Calculated properties

Crystal & Symmetry & Theory & Result \\
\hline
K2SrF4 & #55 & hybrid DFT (HSE06) & computed minimum direct energy gap 8.11 eV; computed SOC-corrected band gap 8.09 eV \\
MnV2O5 & #63 & r2SCAN+U & computed minimum direct energy gap 2.03 eV \\